barium sulphite (P2₁/m, No. 11) | r²SCAN | effective electron mass at 12° to the [101] direction 0.84 m₀ | effective electron mass at 8° to the [101̄] direction 1.2 m₀ | m_e* along b 1.2 m₀
AuInGa (P4/nmm) | r²SCAN | unscreened free-electron (Drude) plasma energy 7.21 eV | minimum unscreened plasma energy over polarizations 7.09 eV | lowest plasmon frequency 10.97 eV | LSPR quality factor −ε′/ε″ (λ = 633 nm) 0.16 | total solar absorptance of an opaque surface 25 % | visible light transmittance of a 10 nm film 12 %
Ba2PuTaO6 (C2/m) | r2SCAN+U | largest sphere-integrated spin magnetic moment 4.34 μ_B
AlCo₆Mn₅ (Cmmm, No. 65) | r²SCAN | density of states at the Fermi energy 0.58 per eV per atom
Pt2Ag2Au3 (C2/m) | r²SCAN | computed band gap 0.00 eV
ordered LaPd₂Ge₁.₅Si₀.₅ (P4̄m2, No. 115) | r²SCAN | ω_p 4.58 eV | root-mean-square Fermi velocity 5.37 ×10⁵ m/s | ρ_0λ product 13.1 ×10⁻¹⁶ Ω m² | smallest principal plasma frequency 3.06 eV | maximum plasma frequency 5.18 eV | product of resistivity and electron mean free path along the most favourable axis 10.5 ×10⁻¹⁶ Ω m²
germanium(IV) oxide (C2, No. 5) | r²SCAN | Bader volume averaged over Ge sites 8.0 Å3 | Bader volume averaged over O sites 18.3 Å3
UTl₃I₂F₆ (C2/m, No. 12) | r2SCAN+U | uranium site moment 0.88 μ_B
TlKSiSe₃ (C2/m, No. 12) | HSE06 | computed smallest direct gap 2.75 eV | computed fundamental gap including spin–orbit effects 2.35 eV | computed direct band gap with SOC 2.69 eV
K3(B12H12)Cl (R-3m) | HSE06 | computed band gap 6.47 eV
AlAu₄MgSc₂ (R3̄m, No. 166) | r²SCAN | real relative permittivity (n² − k²) at 633 nm -7.7 | imaginary permittivity ε″ at 633 nm 8.0
strontium tantalum oxynitride (Pmn2₁, No. 31) | r²SCAN | B/G 1.62 | longitudinal acoustic velocity 6.02 km/s | transverse wave speed c_T 3.50 km/s | mean sound speed 3.89 km/s | T_D 490 K | κ_ph,min 1.3 W/(m K)